We ran r²SCAN on the (110) surface of Sr4O3F2 (C2/m) (t_film = 10.2 Å) and found that its electron affinity χ is 1.22 eV.

We ran vdW-DF3-opt1 on the (010) surface of YScO4 (Cm) (t_film = 8.9 Å) and found that its electron affinity χ is 1.84 eV.

When a neutral tin-on-sulfur antisite (3-fold site) in a sheet of Sn2S3 (30 atoms per supercell) is calculated with HSE (remark: doubtful), the electron affinity χ is 4.99 eV.

We ran MS0 on a sheet of PoBiBr (P3m1) (1 layer thick) (remark: doubtful) and found that its electron affinity χ is 3.91 eV.

We ran DFT-LDA on the (100) surface of MgZnO2 (Pmmn) (t_film = 9.0 Å) and found that its electron affinity χ is 3.87 eV.

When a sheet of PoHgSe2 (C2/m) (2 ML) is calculated with MGGAC, the electron affinity χ is 3.98 eV.

We ran r2SCAN+D3(BJ) on a sheet of BiSBr (P2_1/m) (1 layer thick) and found that its electron affinity χ is 4.77 eV.

When the (110) surface of NaAuC2 (P4/mmm) (t_film = 7.9 Å) is calculated with TASK, the electron affinity χ is 2.93 eV.

When the (110) surface of K2LiGaAs2 (Cmce) (t_film = 4.8 Å) is calculated with r²SCAN, the electron affinity χ is 1.83 eV.

We ran r²SCAN on the (001) surface of CsTl2NbTe4 (I-42m) (9.0 Å film) and found that its electron affinity χ is 3.50 eV.

When the (100) surface of Sr2RuCuO6 (I4/m) (t_film = 7.9 Å) is calculated with HSE (remark: doubtful), the electron affinity χ is 5.22 eV.

We ran HSE on the (010) surface of ZnInNO (Pmc2_1) (t_film = 5.8 Å) (remark: doubtful: the cells may differ in a second way, such as a distortion that only some of them made, so their differences needn't come from the stated change) and found that its electron affinity χ is 3.97 eV.

When the (311) surface of Si (H-capped slab of thickness 6.6 Å) is calculated with HISS, the electron affinity χ is 3.05 eV.

When the (11-20) surface of In4P3As (P3m1) (t_film = 10.5 Å) is calculated with HSE, the electron affinity χ is 3.78 eV.

When a sheet of BiSeBr is calculated with HISS (remark: doubtful), the electron affinity χ is 4.54 eV.

We ran HSE on the (110) surface of Al2AsBi (I-42d) (t_film = 10.6 Å) and found that its electron affinity χ is 4.18 eV.